freestanding Hf₀.₅Zr₀.₅O₂ membrane with (010) faces and 6 cation layers, derived from the antipolar orthorhombic Pbca polymorph, indices defined for lattice constants 10.0, 5.2, 5.1 Å, hafnium and zirconium occupying alternate planes, double-sided adsorption with 5 H₂O per side in a 51 Å² cell
functional: one-shot HSE06 on r2SCAN+rVV10 orbitals and geometries
remark: not checked against measurements; some molecules are loosely bound and turn easily; sensitive to the arrangement of H
Δ(E_vac − E_VBM) relative to the bare film (bulk VBM, mean of the two faces): -2.70 eV